Computed values

| Compound | Space group | System | Theory | Total net spin on calcium atoms [electrons] | Total net spin on copper atoms [electrons] | Total net spin on hafnium atoms [electrons] | Total net spin on oxygen atoms [electrons] |
|---|---|---|---|---|---|---|---|
| monoclinic hafnium(IV) oxide | No. 14 | Ca substituting for Hf next to Cu in an interstitial position, defect charge +2, electron spin 1/2, point symmetry ~C1 | HSE06 | 0.01 | 0.00 | -0.04 | 1.03 |